We ran ωB97M-V//r2SCAN+rVV10 on the reaction O-Fe(iPr-amd)* + H2O → O-Fe(OH)* + HiPr-amd (co-reactant's ligand exchange; following O-H* + Fe(iPr-amd)2 → O-Fe(iPr-amd)* + HiPr-amd; the grafted Fe is bonded to one O and one OH of the surface; iPr-amd = N,N'-diisopropylacetamidinato) on α-cristobalite SiO2(101) with 4.9 single Si-OH groups per nm² (cell cross-section 1.63 nm² parallel to the surface) (remark: not checked against measurements) and found that its E_ads of the unreacted molecule (negative = bound) is -0.69 eV, its reaction energy ΔE, separated reactants → separated products is 0.81 eV, its reaction energy ΔE, separated reactants → separated products, at the most favorable site found is 0.41 eV, its E(adsorbed products) − E(separated reactants), before desorption is -0.96 eV and its desorption energy of the volatile product is 1.77 eV.

We ran RPBE//r2SCAN+rVV10 on the reaction RuCp2 → Ru(C5H5)* + C5H5* (dissociative adsorption) on bare Ir(111) (1.02 nm² cell) (remark: not checked against measurements) and found that its E_ads of the unreacted molecule (negative = bound) is 0.43 eV.

We ran ωB97M-V//r2SCAN+rVV10 with a CCSD(T) cluster correction on the reaction H(g) + SiH2Cl* → SiH2* + HCl(g) (abstraction by a radical) at a surface C atom on diamond (111) face with all other surface sites capped by H atoms (C-H at a neighbouring site, 0.88 nm² periodic surface cell) (remark: not checked against measurements) and found that its E_ads of the unreacted molecule (negative = bound) is 0.02 eV, its reaction energy ΔE, separated reactants → separated products is 0.05 eV, its E(adsorbed products) − E(separated reactants), before desorption is -0.12 eV and its desorption energy of the volatile product is 0.16 eV.

When the ligand transfer F* + PCl3 → Cl* + PFCl2, which hands Cl to a top Hf atom (originally bonded to 5 F and 3 O) on HfO2(-111) (monoclinic, fluorinated surface, 18.3 F/nm²) (simulation cell with a 1.31 nm² cross-section parallel to the surface) is calculated with rev-vdW-DF2//r2SCAN+rVV10 (remark: not checked against measurements; the starting site has a lower form; the surface is metastable, as it has a lower form), the adsorption energy E_ads prior to reaction, with negative values for exothermic adsorption is -0.34 eV, the energy of the adsorbed products relative to the separated reactants, before desorption is 0.35 eV and the net reaction energy including product desorption, relative to the separated reactants, for the lowest-energy surface form found is 0.17 eV.

We ran HSE06-D3(BJ)//r2SCAN+rVV10 with a ωB97M-V cluster correction on the etch step (*Ge)3GeCl + Cl2(g) → (*Ge)2GeCl2 + *GeCl (Cl2 breaking the Ge-Ge back bond) on hydrogen-terminated germanium (111) with one Ge-H bond per top-layer atom (computational cell spanning 1.25 nm² in the surface plane) (remark: not checked against measurements) and found that its adsorption energy ΔE_ads of the unreacted species (more negative = more strongly bound) is -0.22 eV.

We ran HSE06-D3(BJ)//r2SCAN+rVV10 on the reaction Zn(C2H5)2(g) → ZnC2H5* + C2H5* (dissociative adsorption; ZnC2H5 goes to the As atom and C2H5 to the Ga atom) at two bonded surface atoms (bare Ga and bare As) on clean GaAs (110) facet (cell cross-section 1.35 nm² parallel to the surface) (remark: not checked against measurements) and found that its E_ads of the unreacted molecule (negative = bound) is -1.14 eV and its reaction energy ΔE, separated reactants → product is -1.81 eV.

When the etch step (*N)2(*NH)SiF + HF(g) → (*N)(*NH)SiF2 + *NH (HF breaking the Si-N back bond (to *N)) on β-Si3N4(0001) at surface densities of 6.0 F nm⁻² and 6.0 NH nm⁻² (computational cell spanning 1.50 nm² in the surface plane) is calculated with HSE06-D3(BJ)//r2SCAN+rVV10 with a CCSD(T) cluster correction (remark: not checked against measurements), the adsorption energy ΔE_ads of the unreacted species (more negative = more strongly bound) is -0.13 eV.

When the etch step *AlCl2 + HCl(g) → *AlCl2-Cl + H (on 1 Cl) (HCl splitting its H-Cl bond; once the site has reacted with 2 HCl) on pristine α-Al2O3(1-102) (computational cell spanning 1.22 nm² in the surface plane) is calculated with r2SCAN+rVV10 (remark: not checked against measurements), the adsorption energy ΔE_ads of the unreacted species (more negative = more strongly bound) is -0.73 eV.

When the reaction AsH2C(CH3)3(g) → AsHC(CH3)3* + H* (dissociative adsorption; AsHC(CH3)3 goes to the Ga atom and H to the Sb atom) at two bonded surface atoms (bare Ga and bare Sb) on clean GaSb(110) (1.58 nm² cell) is calculated with RPBE//r2SCAN+rVV10 (remark: not checked against measurements), the E_ads of the unreacted molecule (negative = bound) is -0.05 eV and the reaction energy ΔE, separated reactants → product is 0.22 eV.

When the reaction AsH2C(CH3)3(g) + CH3* → AsHC(CH3)3* + CH4(g) (exchange with a surface group; the molecule's H atom bonds to the surface group's C atom, and the rest of the molecule stays on the surface) at a surface Al atom on otherwise clean AlSb(110) (a neighbouring Sb bears H, 1.61 nm² cell) is calculated with HSE06-D3(BJ)//r2SCAN+rVV10 (remark: not checked against measurements), the E_ads of the unreacted molecule (negative = bound) is -1.54 eV, the reaction energy ΔE, separated reactants → separated products is -1.03 eV, the E(adsorbed products) − E(separated reactants), before desorption is -1.31 eV and the desorption energy of the volatile product is 0.29 eV.

We ran rev-vdW-DF2//r2SCAN+rVV10 on the reaction O-H* + SnI4 → O-SnI3* + HI (first ligand exchange) on hydroxylated bixbyite In2O3(111), with 3.4 bridging OH per nm² (1.78 nm² cell) (remark: not checked against measurements) and found that its E_ads of the unreacted molecule (negative = bound) is -1.27 eV, its reaction energy ΔE, separated reactants → separated products is 0.26 eV, its reaction energy ΔE, separated reactants → separated products, at the most favorable site found is -0.08 eV, its E(adsorbed products) − E(separated reactants), before desorption is -0.08 eV and its desorption energy of the volatile product is 0.34 eV.

When the reaction O-Hf(C5H5)(NMe2)2* + H2O → O-Hf(C5H5)(NMe2)(OH)* + HNMe2 (co-reactant's ligand exchange; following O-H* + HfCp(NMe2)3 → O-Hf(C5H5)(NMe2)2* + HNMe2; the grafted Hf is bonded to two O and one OH of the surface) on hydroxylated (001) surface of monoclinic ZrO2, bearing 7.5 bridging OH groups per square nanometre (cell cross-section 1.07 nm² parallel to the surface) is calculated with HSE06-D3(BJ)//r2SCAN+rVV10 (remark: not checked against measurements), the E_ads of the unreacted molecule (negative = bound) is -0.85 eV, the reaction energy ΔE, separated reactants → separated products is -0.56 eV, the reaction energy ΔE, separated reactants → separated products, at the most favorable site found is -1.07 eV, the E(adsorbed products) − E(separated reactants), before desorption is -0.65 eV and the desorption energy of the volatile product is 0.09 eV.